First-principles data

| formula | case | functional | remark | theoretical mean energy of the majority-spin Tc d level in the gap (above the valence band edge) [eV] | theoretical bottom of the majority-spin Tc d level in the gap (above the valence band edge) [eV] | theoretical top of the majority-spin Tc d level in the gap (above the valence band edge) [eV] | filling of the majority-spin Tc d level in the gap [%] | share on Tc of the majority-spin Tc d level in the gap [%] |
|---|---|---|---|---|---|---|---|---|
| 2H-MoS$_2$ (P63/mmc) substitutionally doped with technetium to 7.7×10²⁰ cm⁻³ (4.17% of the molybdenum sites) | bulk, neutral dopants in a periodic supercell, pristine r2SCAN+rVV10 lattice constants, C2v site symmetry, SOC neglected | TASK on r²SCAN+rVV10 geometries | not checked against measurements; another form is close in energy, and other methods may prefer it | 0.75 | 0.57 | 0.82 | 99 | 31 |